TiSi (Pnma), Fe on Si's site, rich limits set by the pure elements or spontaneous vacancies, ignoring other compounds by RPBE on r2SCAN geometries (remark: not checked against measurements) -> solution energy (Ti-rich, Fe from bulk Fe) -0.03 eV, solution energy (Si-rich, Fe from bulk Fe) 1.45 eV